Calculated properties

Br1 F2 I3 Rb2 (I4mm, tetragonal)
functional: DFT-HSE06
theoretical band gap: 2.01 eV